Calculated properties

| Formula | Case | Method | Mean bond length from Si to the ligand's phenolic O [Å] | Mean bond length from Si to hydroxide [Å] | Number of hydrogen bonds donated to the outer waters | Number of hydrogen bonds accepted from the outer waters |
|---|---|---|---|---|---|---|
| [Si(C₆H₅O₃)(OH)₄]- in aqueous media | trigonal bipyramidal, singlet, ligand bound by 1 phenolic O; ligand, in any protonation state: maltolate | B3LYP-D4/C-PCM with 12 explicit outer waters | 1.845 | 1.702 | 2 | 7 |